DFT results

When Al on Si's site in α-quartz SiO2 (P3221) is calculated with the study of a defect in HSE06 (with r2SCAN's lattice and size correction), the HSE06 defect acceptor level above the VBM is 1.36 eV and the deepest defect transition level measured from the nearer of the VBM and CBM (HSE06) is 1.36 eV. We ran the study of a defect in HSE06 (with r2SCAN's lattice and size correction) on a copper-on-arsenic antisite defect in CuAsSe (Pbcn) and found that its HSE06 defect acceptor level above the VBM is 0.14 eV and its deepest defect transition level measured from the nearer of the VBM and CBM (HSE06) is 0.23 eV. When a substitutional zirconium impurity at the neodymium site in Nd3S2Br5 (Pnma) is calculated with the study of a defect in HSE06 (with r2SCAN+rVV10's lattice and size correction) (remark: 4f levels left out), the HSE06 defect acceptor level above the VBM is 3.53 eV, the deepest defect transition level measured from the nearer of the VBM and CBM (HSE06) is 1.28 eV and the EC − ED of the dopant (HSE06) is 1.28 eV. We ran a hydrogen-like model (on r2SCAN+rVV10's band mass) on Cu vacancy in Cu2InGaTe4 (I-4) (remark: a hydrogen-like estimate) and found that its HSE06 defect acceptor level above the VBM is 0.03 eV and its deepest defect transition level measured from the nearer of the VBM and CBM (HSE06) is 0.03 eV. When a substitutional lead impurity at the arsenic site in Sm2As4O9 (P-1) is calculated with the study of a defect in HSE06 (with r2SCAN's lattice and size correction) (remark: 4f levels left out), the HSE06 defect acceptor level above the VBM is 0.65 eV and the deepest defect transition level measured from the nearer of the VBM and CBM (HSE06) is 0.65 eV. When the hydrogen interstitial in tialite (Al2TiO5) is calculated with the study of a defect in HSE06 (with r2SCAN's lattice and size correction), the HSE06 defect acceptor level above the VBM is 4.65 eV, the deepest defect transition level measured from the nearer of the VBM and CBM (HSE06) is 1.26 eV, the EC − ED of interstitial hydrogen (HSE06) is 1.26 eV and the H⁺ interstitial formation energy at the valence band edge with respect to gas-phase H2 (HSE06 hybrid functional) is -2.16 eV. We ran the study of a defect in HSE06 (with r2SCAN's lattice and size correction) on the hydrogen interstitial in Ba5Nb2O10 (Cmc2_1) and found that its HSE06 defect acceptor level above the VBM is 3.38 eV, its deepest defect transition level measured from the nearer of the VBM and CBM (HSE06) is 1.04 eV, its EC − ED of interstitial hydrogen (HSE06) is 1.04 eV and its H⁺ interstitial formation energy at the valence band edge with respect to gas-phase H2 (HSE06 hybrid functional) is -2.57 eV. We ran the study of a defect in HSE06 (with r2SCAN+rVV10's lattice and size correction) on a substitutional indium impurity at the cadmium site in CdS2O6F2 (P-3) and found that its HSE06 defect acceptor level above the VBM is 4.51 eV, its deepest defect transition level measured from the nearer of the VBM and CBM (HSE06) is 2.18 eV and its EC − ED of the dopant (HSE06) is 2.18 eV. We ran a hydrogen-like model (on r2SCAN+rVV10's band mass) on Na on Cd's site in HgCdTeS (R3m) (remark: a hydrogen-like estimate) and found that its HSE06 defect acceptor level above the VBM is 0.05 eV and its deepest defect transition level measured from the nearer of the VBM and CBM (HSE06) is 0.05 eV. We ran the study of a defect in HSE06 (with r2SCAN's lattice and size correction) on a substitutional fluorine impurity at the oxygen site in Bi2O2(SO4) (C2/c) and found that its HSE06 defect acceptor level above the VBM is 2.24 eV, its deepest defect transition level measured from the nearer of the VBM and CBM (HSE06) is 1.82 eV and its EC − ED of the dopant (HSE06) is 1.82 eV. We ran the study of a defect in HSE06 (with r2SCAN's lattice and size correction) on the arsenic self-interstitial in AgAsS (Pnma) and found that its HSE06 defect acceptor level above the VBM is 0.41 eV and its deepest defect transition level measured from the nearer of the VBM and CBM (HSE06) is 0.18 eV. We ran the study of a defect in HSE06 (with r2SCAN+rVV10's lattice and size correction) on a substitutional iron impurity at the magnesium site in MgBeTe2 (I-42d) and found that its HSE06 defect acceptor level above the VBM is 2.25 eV and its deepest defect transition level measured from the nearer of the VBM and CBM (HSE06) is 0.60 eV. We ran the study of a defect in HSE06 (with r2SCAN's lattice and size correction) on a substitutional nickel impurity at the titanium site in TiSnO4 (Cmmm) and found that its HSE06 defect acceptor level above the VBM is 0.80 eV. When P on Mo's site in Cu4Mo5O17 (P-1) is calculated with the study of a defect in HSE06 (with r2SCAN's lattice and size correction), the HSE06 defect acceptor level above the VBM is 0.82 eV and the deepest defect transition level measured from the nearer of the VBM and CBM (HSE06) is 0.82 eV. We ran the study of a defect in HSE06 (with r2SCAN's lattice and size correction) on a substitutional lanthanum impurity at the barium site in Ba3W2O9 (R-3c) and found that its HSE06 defect acceptor level above the VBM is 4.05 eV, its deepest defect transition level measured from the nearer of the VBM and CBM (HSE06) is 1.03 eV and its lanthanum donor binding energy below the conduction band edge with the HSE06 hybrid functional is 1.03 eV. We ran the study of a defect in HSE06 (with r2SCAN+rVV10's lattice and size correction) on Br on Se's site in Bi2Se2S (Pnma) and found that its HSE06 defect acceptor level above the VBM is 1.45 eV, its deepest defect transition level measured from the nearer of the VBM and CBM (HSE06) is 0.13 eV and its bromine donor binding energy below the conduction band edge with the HSE06 hybrid functional is 0.13 eV. When a substitutional copper impurity at the magnesium site in ordered MgTe0.5Se0.5 (R3m) is calculated with the study of a defect in HSE06 (in r2SCAN+rVV10's lattice), the HSE06 defect acceptor level above the VBM is 0.94 eV and the deepest defect transition level measured from the nearer of the VBM and CBM (HSE06) is 0.94 eV. When Fe on Si's site in Ag2CdSiSe3S (Cm) is calculated with the study of a defect in HSE06 (with r2SCAN+rVV10's lattice and size correction), the HSE06 defect acceptor level above the VBM is 0.18 eV and the deepest defect transition level measured from the nearer of the VBM and CBM (HSE06) is 0.18 eV. We ran the study of a defect in HSE06 (with r2SCAN's lattice and size correction) on a vacancy on the nitrogen sublattice in MgMoN2 (P6_3/mmc) and found that its HSE06 defect acceptor level above the VBM is 0.43 eV, its distance of the deepest anion-vacancy transition level from the closest band edge in HSE06 is 0.43 eV and its EC − ED (HSE06) is 1.05 eV. When V on Al's site in Mg2Al2Se3S2 (P-3m1) is calculated with the study of a defect in HSE06 (with r2SCAN+rVV10's lattice and size correction), the HSE06 defect acceptor level above the VBM is 1.20 eV and the deepest defect transition level measured from the nearer of the VBM and CBM (HSE06) is 1.20 eV. When a substitutional gallium impurity at the calcium site in orthorhombic antiperovskite Ca3GeO (Pnma) is calculated with a hydrogen-like model (on r2SCAN's band mass) (remark: a hydrogen-like estimate), the HSE06 defect acceptor level above the VBM is 0.00 eV and the deepest defect transition level measured from the nearer of the VBM and CBM (HSE06) is 0.00 eV.